Within PBE0@PBE, SrFCl (P4/nmm) (on the lattice of BaFCl) is found to have a calculated band gap of 7.12 eV.